Calculated properties

Task: estimate the ωB97X-D3(BJ) result for the reactant complex (RC) for the ligand-exchange reaction NbH2Cl3 + AlH3 → NbH3Cl2 + AlH2Cl in the gas phase (singlet).
Answer: entropy at 298 K and 1 bar relative to the separated reactants -160.2 J/(mol K), Nb-Al distance (additional bond between the two reactants) 2.79 Å, Nb-Al Mayer bond order (additional bond between the two reactants) 0.52, H-Al distance (additional bond between the two reactants) 1.72 Å, H-Al Mayer bond order (additional bond between the two reactants) 0.41 and total Hirshfeld charge on the first reactant's atoms 0.03 e

Q: What does ωB97X-D3(BJ) give for the product complex of the gas-phase abstraction Ru(CH2CHCH2)2(cod) + OH → Ru(cyclo[CH2CH2CHCHCH2CHCHCH])(CH2CHCH2)2 + H2O (doublet; cod: 1,5-cyclooctadiene)?
A: The entropy at 298 K and 1 bar relative to the separated reactants is -97.8 J/(mol K), the total Hirshfeld charge on the first reactant's atoms is 0.18 e and the net spin population on the first reactant's atoms is 0.98.

Task: estimate the ωB97X-D3(BJ) result for a reaction intermediate of ReCl5 + AlH(CH3)2 → ReHCl4 + Al(CH3)2Cl (ligand exchange, gas phase) (triplet, with both the old and the new bonds, off the path).
Answer: entropy at 298 K and 1 bar relative to the separated reactants -174.3 J/(mol K), Re-Al distance (additional bond between the two reactants) 2.97 Å, Re-Al Mayer bond order (additional bond between the two reactants) 0.18, total Hirshfeld charge on the first reactant's atoms -0.03 e and net spin population on the first reactant's atoms 1.98

Task: estimate the ωB97X-D3(BJ) result for an intermediate in the mechanism of Zr(SiCl3)F3 + HF formation from ZrF4 + SiHCl3 by vapor-phase silylation (singlet, whose only reacting bonds are the old Zr-F and the new H-F).
Answer: entropy at 298 K and 1 bar relative to the separated reactants -144.2 J/(mol K), Zr-Cl distance (additional bond between the two reactants) 2.66 Å, Zr-Cl Mayer bond order (additional bond between the two reactants) 0.45 and total Hirshfeld charge on the first reactant's atoms -0.11 e

Task: estimate the ωB97X-D3(BJ) result for the product complex of the gas-phase protolysis Ru(acac)3 + HI → Ru(acac)2I + Hacac (doublet; Hacac: acetylacetone (enol), acac: acetylacetonate).
Answer: entropy at 298 K and 1 bar relative to the separated reactants -139.6 J/(mol K), total Hirshfeld charge on the first reactant's atoms 0.18 e and net spin population on the first reactant's atoms 0.95

Q: What does ωB97X-D3(BJ) give for the product complex of the gas-phase protolysis Ni(CH2CHCH2)Cp + CH3CH(CH3)OH → Ni(CH3CH(CH3)O)Cp + CH3CHCH2 (singlet)?
A: The entropy at 298 K and 1 bar relative to the separated reactants is -174.4 J/(mol K), the total Hirshfeld charge on the first reactant's atoms is 0.24 e and the magnitude of the net spin population on the first reactant's atoms is 0.01.

Task: estimate the ωB97X-D3(BJ) result for the product-side complex along the gas-phase abstraction path from NiCl2 + GeH3 to NiCl + GeH3Cl (doublet).
Answer: entropy at 298 K and 1 bar relative to the separated reactants -136.7 J/(mol K), Ni-Ge distance (additional bond between the two reactants) 2.41 Å, Ni-Ge Mayer bond order (additional bond between the two reactants) 0.43, Ni-H distance (additional bond between the two reactants) 1.67 Å, Ni-H Mayer bond order (additional bond between the two reactants) 0.34 and total Hirshfeld charge on the first reactant's atoms -0.34 e

Q: What does ωB97X-D3(BJ) give for the reactant complex of the gas-phase reaction MoH2Cp2 + Si(OCH3)(OSiH3)3 → MoH(CH3O)Cp2 + SiH(OSiH3)3 (singlet; second reactant: a molecular model of a methoxy group; surface modeled: silica)?
A: The entropy at 298 K and 1 bar relative to the separated reactants is -198.6 J/(mol K) and the total Hirshfeld charge on the first reactant's atoms is 0.06 e.